Calculations on Ru2AgP3 in Pmn21 with r2SCAN+rVV10 (remark: the magnetic order is undecided) yield a maximum on-site magnetic moment of 0.29 Bohr magnetons, a magnetization of 0.00 T, a magnitude of the spin polarization at the Fermi level of 0.00 % and a lowest energy among non-FM spin configurations, referenced to FM of -1 meV per magnetic atom.
Calculations on BaSnNbN3 in C2 with DFT (r2SCAN) yield a calculated band-gap energy of 1.52 eV.
Calculations on the (001) surface of orthorhombic CrTh2N3 in Immm with DFT (r2SCAN) yield a work function φ of 1.97 eV.
With DFT (r2SCAN), we obtain for tetragonal MgTa2Mn in I4/mmm a net spin moment of 0.00 μ_B/atom.
With DFT (r2SCAN), we obtain for orthorhombic VO2 in Pbcn a maximum on-site magnetic moment of 0.87 Bohr magnetons, a magnetization of 0.40 T, a magnitude of the spin polarization at the Fermi level of 100 % and a lowest energy among non-FM spin configurations, referenced to FM of 24 meV per magnetic atom.
With DFT (r2SCAN), we obtain for orthorhombic Ba2V2Se5 in Pnma (remark: the magnetic order is undecided) a net spin moment of 0.00 μ_B/atom.
With DFT (r2SCAN), we obtain for orthorhombic BaZnSb2O5 in Pnma a cell volume per atom of 17.8 Å^3/atom.
With hybrid DFT (HSE06), we obtain for triclinic K8SrCaW4ReO20(AsO4) in P1 a cell volume per atom of 19.4 Å^3/atom.